aqueous reaction Si(NH$_2$)(OH)$_2$-NHSiH$_3$ + HF$_2$⁻ (Si–N scission, SiN_x cluster model), 3 additional explicit water molecules, 1 M etchant, associative mechanism / ωB97M-V/SMD//B3LYP-D4 (remark: this method missed its lab check; probably overstates the barrier, as another protonated group would leave first; ωB97M-V's Si-N barriers are far below those from measured etch rates) / largest free energy barrier at 25 °C measured from the reactants or any preceding minimum 61.5 kJ/mol / log₁₀(k$_{TST}$/s⁻¹) per bond (25 °C, [etchant] = 1 M) 2.0 / dilute-limit log k at 25 °C (k = second-order Eyring rate constant per bond in M⁻¹ s⁻¹) 7.8